cyclo[C(CH2CH3)CH2CH2CH2CH] adsorbed on Al/Ir-terminated IrAl(110) by detailed balance with unit sticking on optB88-vdW//rev-vdW-DF2 (remark: the same calculation in rev-vdW-DF2 missed its lab check on binding energies) => log10 of the rate constant for desorption in s⁻¹ at 200 °C 6.2, log10 of the rate constant for desorption in s⁻¹ at 300 °C 8.2, log10 of the rate constant for desorption in s⁻¹ at 400 °C 9.7
Rh(acac)3 adsorbed on Rh(111), acac: acetylacetonate by detailed balance with unit sticking on optB88-vdW//rev-vdW-DF2 (remark: the same calculation in rev-vdW-DF2 missed its lab check on binding energies) => log10 of the rate constant for desorption in s⁻¹ at 200 °C -4.8, log10 of the rate constant for desorption in s⁻¹ at 300 °C 0.0, log10 of the rate constant for desorption in s⁻¹ at 400 °C 3.3
CoH(PF3)4 adsorbed on Co(0001) by detailed balance with unit sticking on optB88-vdW//rev-vdW-DF2 (remark: the same calculation in rev-vdW-DF2 missed its lab check on binding energies) => log10 of the rate constant for desorption in s⁻¹ at 200 °C 9.9, log10 of the rate constant for desorption in s⁻¹ at 300 °C 11.1, log10 of the rate constant for desorption in s⁻¹ at 400 °C 12.0
SiH<sub>2</sub>Cl<sub>2</sub>/Mo(321) by detailed balance with unit sticking on rev-vdW-DF2 (remark: this method missed its lab check on binding energies; some starts fell apart, so it may be short-lived) => log10 of the rate constant for desorption in s⁻¹ at 200 °C 7.8, log10 of the rate constant for desorption in s⁻¹ at 300 °C 9.2, log10 of the rate constant for desorption in s⁻¹ at 400 °C 10.1
surface-bound SiF<sub>4</sub> on silicon-terminated NiSi<sub>2</sub>(111) by detailed balance with unit sticking on rev-vdW-DF2 (remark: this method missed its lab check on binding energies) => log10 of the rate constant for desorption in s⁻¹ at 200 °C 13.2, log10 of the rate constant for desorption in s⁻¹ at 300 °C 13.4, log10 of the rate constant for desorption in s⁻¹ at 400 °C 13.4
CH<sub>3</sub>OH on N-terminated ε-TaN(10-11) by detailed balance with unit sticking on r2SCAN+rVV10//rev-vdW-DF2 (remark: the same calculation in rev-vdW-DF2 missed its lab check on binding energies) => log10 of the rate constant for desorption in s⁻¹ at 200 °C -0.6, log10 of the rate constant for desorption in s⁻¹ at 300 °C 2.3, log10 of the rate constant for desorption in s⁻¹ at 400 °C 4.3
surface-bound AlHF<sub>2</sub> on aluminum-terminated Al<sub>3</sub>Ta(110) by detailed balance with unit sticking on RPBE//rev-vdW-DF2 (remark: the same calculation in rev-vdW-DF2 missed its lab check on binding energies) => log10 of the rate constant for desorption in s⁻¹ at 200 °C 1.5, log10 of the rate constant for desorption in s⁻¹ at 300 °C 4.2, log10 of the rate constant for desorption in s⁻¹ at 400 °C 6.1
C<sub>2</sub>H<sub>2</sub>* on Al-terminated θ-CuAl<sub>2</sub>(001) by detailed balance with unit sticking on optB88-vdW//rev-vdW-DF2 (remark: the same calculation in rev-vdW-DF2 missed its lab check on binding energies) => log10 of the rate constant for desorption in s⁻¹ at 200 °C -6.7, log10 of the rate constant for desorption in s⁻¹ at 300 °C -2.6, log10 of the rate constant for desorption in s⁻¹ at 400 °C 0.3
Ru(C6H6)(chd) adsorbed on Ru(0001), chd: 1,3-cyclohexadiene by detailed balance with unit sticking on r2SCAN+rVV10//rev-vdW-DF2 (remark: the same calculation in rev-vdW-DF2 missed its lab check on binding energies) => log10 of the rate constant for desorption in s⁻¹ at 200 °C -5.2, log10 of the rate constant for desorption in s⁻¹ at 300 °C -1.3, log10 of the rate constant for desorption in s⁻¹ at 400 °C 1.4
AlCl adsorbed on Al/Co-terminated CoAl(110) by detailed balance with unit sticking on optB88-vdW//rev-vdW-DF2 (remark: the same calculation in rev-vdW-DF2 missed its lab check on binding energies) => log10 of the rate constant for desorption in s⁻¹ at 200 °C -14.5, log10 of the rate constant for desorption in s⁻¹ at 300 °C -9.2, log10 of the rate constant for desorption in s⁻¹ at 400 °C -5.6
SiFI3 adsorbed on Co/Si-terminated CoSi(100) by detailed balance with unit sticking on RPBE//rev-vdW-DF2 (remark: the same calculation in rev-vdW-DF2 missed its lab check on binding energies) => log10 of the rate constant for desorption in s⁻¹ at 200 °C 4.9, log10 of the rate constant for desorption in s⁻¹ at 300 °C 7.0, log10 of the rate constant for desorption in s⁻¹ at 400 °C 8.4
Al(CH<sub>3</sub>CH(CH<sub>2</sub>)CH<sub>3</sub>)2Cp/NiAl(110) (Al/Ni termination) by detailed balance with unit sticking on rev-vdW-DF2 (remark: this method missed its lab check on binding energies; some starts fell apart, so it may be short-lived) => log10 of the rate constant for desorption in s⁻¹ at 200 °C 7.1, log10 of the rate constant for desorption in s⁻¹ at 300 °C 9.1, log10 of the rate constant for desorption in s⁻¹ at 400 °C 10.5
adsorbed Al(C<sub>2</sub>H<sub>5</sub>)<sub>2</sub>Cl on Al/Sc-terminated Al<sub>3</sub>Sc(111) by detailed balance with unit sticking on optB88-vdW//rev-vdW-DF2 (remark: the same calculation in rev-vdW-DF2 missed its lab check on binding energies) => log10 of the rate constant for desorption in s⁻¹ at 200 °C -0.6, log10 of the rate constant for desorption in s⁻¹ at 300 °C 2.5, log10 of the rate constant for desorption in s⁻¹ at 400 °C 4.7
CH3C(CH3)C(CH3)CH3 adsorbed on Ru/Si-terminated CsCl-type RuSi(110) by detailed balance with unit sticking on r2SCAN+rVV10//rev-vdW-DF2 (remark: the same calculation in rev-vdW-DF2 missed its lab check on binding energies) => log10 of the rate constant for desorption in s⁻¹ at 200 °C 10.0, log10 of the rate constant for desorption in s⁻¹ at 300 °C 11.6, log10 of the rate constant for desorption in s⁻¹ at 400 °C 12.6
Ir(MeCp)(cod) adsorbed on Ir(211), cod: 1,5-cyclooctadiene by detailed balance with unit sticking on RPBE//rev-vdW-DF2 (remark: the same calculation in rev-vdW-DF2 missed its lab check on binding energies) => log10 of the rate constant for desorption in s⁻¹ at 200 °C 7.4, log10 of the rate constant for desorption in s⁻¹ at 300 °C 9.6, log10 of the rate constant for desorption in s⁻¹ at 400 °C 11.1
adsorbed SiF<sub>2</sub>I<sub>2</sub> on the Si-terminated (011) surface of MnP-type RhSi (axis convention b < a < c) by detailed balance with unit sticking on r2SCAN+rVV10//rev-vdW-DF2 (remark: the same calculation in rev-vdW-DF2 missed its lab check on binding energies) => log10 of the rate constant for desorption in s⁻¹ at 200 °C 9.7, log10 of the rate constant for desorption in s⁻¹ at 300 °C 10.9, log10 of the rate constant for desorption in s⁻¹ at 400 °C 11.7